| formula | case | theory | remark | result |
|---|---|---|---|---|
| clean (110) surface of tungsten | reaction Ru(EtCp)2 → C14H17Ru* + H* (by C-H scission; Ru(EtCp)2 = bis(ethylcyclopentadienyl)ruthenium) at a full inhibitor layer of bis(dimethylamino)dimethylsilane (bound by SiMe2(NMe2)2 → SiC4H12N* + C2H6N*; 1.3 per nm²), less one molecule per cell,, supercell area 1.48 nm², p_gas = 10 Pa | transition-state theory on rev-vdW-DF2//r²SCAN+rVV10 | not checked against measurements; assumes that the H is carried off; with estimated vibrations | log10 of the net rate per site in s⁻¹, ignoring competing reactions (150 °C) 4.2; log10 of the net rate per site in s⁻¹, ignoring competing reactions (250 °C) 4.1; log10 of the net rate per site in s⁻¹, ignoring competing reactions (350 °C) 4.1 |
| bare C54-phase TiSi₂(001) | reaction C2H3O2* → C2H3O* + O* at a full inhibitor layer of acetic acid (bound by AcOH → C2H3O2* + H*; 3.2 per nm²), 1.57 nm² surface unit cell | transition-state theory on optB88-vdW//r²SCAN+rVV10 | r2SCAN+rVV10 missed its lab check on layers' densities and losses; faster ways of decomposing weren't searched; no saddle was found; the product can fall back, so it assumes a further step that takes 1 s; the products may lie far above their lowest places; the slab has a lower form | log10 of the net rate per site in s⁻¹, ignoring competing reactions (150 °C) -0.8; log10 of the net rate per site in s⁻¹, ignoring competing reactions (250 °C) -0.7; log10 of the net rate per site in s⁻¹, ignoring competing reactions (350 °C) -0.6; log10 of the net rate per site in s⁻¹, ignoring competing reactions (450 °C) -0.5 |